DFT results

gas-phase proton-transfer reaction SiHCl3 + HN(CH3)2 → SiHCl2N(CH3)2 + HCl
functional: r²SCAN-D4//ωB97X-D3(BJ)
remark: the same calculation in ωB97M-V missed its lab check on activation energies; the saddle lies below the separated products
H(TS) − H(separated reactants) at 298 K on the singlet (S = 0) surface: 6.9 kJ/mol

amorphous ternary oxide containing indium and zinc in a mole ratio of 1 to 5, O atom (neighbours Zn at 1.89 Å (which has 4 O), Zn at 1.92 Å (4 O), Zn at 1.96 Å (4 O), Zn at 2.04 Å (5 O); 3.36 Å from the defect) at an O vacancy (charge +2; the missing O was bonded to 4 Zn; nearest metals Zn at 1.7 Å, Zn at 2.1 Å, Zn at 2.9 Å, Zn at 2.9 Å and Zn at 3.0 Å)
functional: HSE06 on r²SCAN geometries
remark: such values missed their lab check; a learned potential made the glass
electric quadrupole coupling constant C_Q of the O-17 nucleus: 1.54 MHz
quadrupolar asymmetry: 0.87

the reaction CHCHCH* → CHCHC* + H* on N/Ti-terminated TiN(100)
functional: harmonic transition-state theory on RPBE//rev-vdW-DF2
log10 of the rate constant of the forward reaction in s⁻¹ at 200 °C: -2.6
log10 of the rate constant of the forward reaction in s⁻¹ at 300 °C: 0.0
log10 of the rate constant of the forward reaction in s⁻¹ at 400 °C: 1.9
log10 of the reverse reaction rate per site in s⁻¹ at unit coverages and 300 °C: 8.0

amorphous In2O3 with one O atom replaced by F, O site with In nearest neighbors at 2.15, 2.17, 2.20 and 2.33 Å before doping, E_C − E_F = 0, energies referred to ½F2 and ½O2
functional: HISS
remark: a learned potential made the glass; not checked against measurements; one site in one model
energy required to form the defect in charge state +1: -0.77 eV

*SiF2I2 → *SiF2I + *I on t-MoSi2(112) (tetragonal phase, Si-terminated)
functional: optB88-vdW//rev-vdW-DF2
remark: the same calculation in rev-vdW-DF2 missed its lab check
forward activation barrier from the adsorbed reactant: 0.23 eV
saddle-point energy with respect to the gaseous reactant: -0.43 eV

rock salt NbC (space group Fm-3m, #225), r2SCAN lattice parameters and atomic positions
functional: DFT-HSE06
ρ₀λ product (constant mean free path approximation): 7.18 ×10⁻¹⁶ Ω m²

conversion of surface-bound SiH3OC(CH3)(CHC(CH3)(O)) to surface-bound SiH2OC(CH3)(CHC(CH3)(O)) plus one H adatom on the silicon-terminated (011) face of IrSi (b the shortest axis, c the longest)
functional: RPBE//rev-vdW-DF2
remark: not checked against measurements; a lower, chelated state may have been missed
Δ_rE for separately adsorbed species: -2.11 eV

one layer of pseudomorphic Ta on W(110)
functional: DFT-PBEsol
remark: the added element's arrangement is assumed
work function φ: 4.85 eV